oxygen vacancy near the HfO2/Ge(001) interface, 0.4 Å into amorphous HfO2 from interface 1, the upper Ge(001) face against HfO2 by TASK (remark: one site in one model; one charge is only metastable; includes a wider rearrangement of the stack; the carrier is trapped on other atoms nearby; the same calculation in HSE06 missed its lab check) -> transition level above valence band of Ge (+1/0) -0.56 eV
Ag-decorated Σ3(112)/[1-10] STGB in fcc-Rh, GB solute coverage = 1.41 atoms nm⁻² by r²SCAN (remark: this method missed its lab check) -> segregation energy from its most stable site in bulk Rh (negative if bound) (most stable site) -0.38 eV
a-Ga-Zn-O (cation ratio Ga:Zn = 1:5), Zn atom (bonded to 4 O; 3.41 Å from the defect) at an O vacancy holding one H (charge +1; as H on metal; the missing O was bonded to 1 Ga and 3 Zn; nearest metals Zn at 1.7 Å, Zn at 2.1 Å, Zn at 2.2 Å, Ga at 3.0 Å and Zn at 3.4 Å) by HSE06 on r2SCAN geometries (remark: such values missed their lab check; a learned potential made the glass) -> quadrupole coupling C_Q of ⁶⁷Zn 19.6 MHz
amorphous In-Ga-Zn oxide (In:Ga:Zn = 2:1:3), O atom (bonded to 1 In and 2 Zn at 1.91 to 2.02 Å), defect-free, quenched sample 5 by LAK on r2SCAN geometries (remark: such values missed their lab check; a learned potential made the glass) -> quadrupole coupling C_Q of ¹⁷O 4.33 MHz
amorphous In-Zn oxide (In:Zn = 5:1), In atom (bonded to 6 O; 2.96 Å from the defect) at an O vacancy holding two H (charge +2; as one H on metal and a hydroxyl; the missing O was bonded to 3 In; nearest metals In at 1.9 Å, In at 2.2 Å, In at 2.7 Å, In at 3.1 Å and In at 3.3 Å) by r²SCAN (remark: not checked against measurements; a learned potential made the glass; without the cell's charged background, about 0.2 eV higher per unit of positive charge; with the core hole its sign may differ) -> initial-state In 1s binding-energy shift (relative to its element's mean in the defect-free film) -0.16 eV, initial-state In 1s binding-energy shift (relative to the same atom without the defect) 0.42 eV
a-In-Ga-O (cation ratio In:Ga = 2:1), O atom (bonded to 3 Ga at 1.85 to 2.02 Å), quenched sample no. 3, free of defects by r2SCAN with semicore states (remark: such values missed their lab check; a learned potential made the glass) -> quadrupole coupling C_Q of ¹⁷O 3.99 MHz
wurtzite AlN (space group P63mc), Ge on Al's site next to Zr on Al's site, charge +1, spin 1/2, about Cs symmetry, nucleus: Al with 4 N at 1.85 to 1.90 Å, 3.2 Å from the atom with the most spin, mean of 2 alike by HSE06 (remark: this charge is never the stable one; the isotropic part lacks core polarization) -> principal ²⁷Al hyperfine value (smallest in size) 9.80 MHz, principal ²⁷Al hyperfine value (middle in size) 10.4 MHz, principal ²⁷Al hyperfine value (largest in size) 13.1 MHz
α-cristobalite SiO2(101) with 4.9 single silanols per nm², surface O atom (bonded to H and Si, and to Al of the adsorbate; level with the adsorbate-free surface's top heavy atom) beside intact adsorbed Al(OEt)3, coverage 0.61 per nm² by r2SCAN on r2SCAN+rVV10 geometries -> Bader charge of O (ground state) -1.54 e, Bader charge of O (with the core hole, counting its charge) -1.07 e
diffusion of subsurface H toward the Co/Si-terminated CoSi(100) surface, initial state: most stable site 2.15–4.3 Å deep, final state: most stable subsurface site down to 2.15 Å, moving atom: the most weakly adsorbed of 8 H per cell (10.3 nm⁻²), others remain adsorbed by BEEF-vdW on rescaled rev-vdW-DF2 geometries (remark: not checked against measurements; metastable, as a structure with two adatoms bonded lies lower; a lower minimum on the inner side makes the barrier from there higher; not the effective barrier, as the route passes a lower minimum that would trap the atom) -> energy of the saddle point relative to the starting site (without zero-point energy) 0.39 eV
Nb (space group Im-3m, cubic), freestanding (110) thin film (t = 1.17 nm), 5-atomic-layer slab, ordered O adsorption on the top side at a coverage of 6.4 × 10¹⁴ atoms/cm², conduction along [1-1-1] at 300 K by r²SCAN (remark: not checked against measurements) -> ballistic conductance per width (Fermi level shifted by -0.2 eV) 16.1 G₀/nm, ballistic conductance per width (Fermi level shifted by -0.1 eV) 16.2 G₀/nm, ballistic conductance per width (Fermi level shifted by +0.1 eV) 15.2 G₀/nm, ballistic conductance per width (Fermi level shifted by +0.2 eV) 15.2 G₀/nm
the transition state of the gas-phase protolysis TaBr5 + PH3 → Ta(PH2)Br4 + HBr, singlet path by ωB97X-D3(BJ) -> H-Br distance (forming bond) 1.53 Å, H-Br Mayer bond order (forming bond) 0.71
amorphous In-Ga-Zn oxide (In:Ga:Zn = 3:1:1), O atom (bonded to 1 In, 2 Ga and 1 Zn; to 1 In, 1 Ga and 1 Zn without the defect; 3.71 Å from the defect) at interstitial H (charge -1; as a hydroxyl; nearest metals Ga at 2.4 Å, In at 2.5 Å, In at 2.6 Å, Ga at 2.9 Å and In at 3.1 Å) by HSE06 on r2SCAN geometries (remark: such values missed their lab check; a learned potential made the glass; it may ionize in a larger cell; metals trap two of the electrons, and in HSE06 such forms are almost never as stable as charge +1; includes a lasting rearrangement of the glass) -> quadrupole coupling C_Q of ¹⁷O 2.76 MHz